BCl₂H₈InNa₄O₈ (space group P4̄m2) by mBEEF (remark: doubtful) → harmonic mean of the directional hole effective masses 7.970 m₀